Computed values

| Compound | System | Theory | Remark | Result |
|---|---|---|---|---|
| the reaction SiH4* → SiH3* + H* on Mo(110) precovered with 2.7 N(CH3)2 per nm² | 1.12 nm² cell | r²SCAN+rVV10//rev-vdW-DF2 | the same calculation in rev-vdW-DF2 missed its lab check on clean surfaces' barriers | Ea,rev (from separately adsorbed products) 0.49 eV; apparent activation barrier, referenced to the gas-phase reactant -2.86 eV |
| amorphous In-Ga-Zn oxide (In:Ga:Zn = 1:2:1) | Ga atom (bonded to 5 O; 3.79 Å from the defect) at interstitial H (charge -1; as H on metal; nearest metals Zn at 1.6 Å, Zn at 1.8 Å, Zn at 2.9 Å, In at 3.3 Å and Ga at 3.5 Å) | r²SCAN | not checked against measurements; a learned potential made the glass; usually not the lowest form at this charge; includes a lasting rearrangement of the glass; without the cell's charged background, about 0.2 eV higher per unit of positive charge; with the core hole its sign may differ | initial-state Ga 1s core-level binding energy shift relative to the Ga average in the defect-free film 0.40 eV; ΔEB(Ga 1s, initial state) with respect to the same site in the defect-free cell -0.01 eV |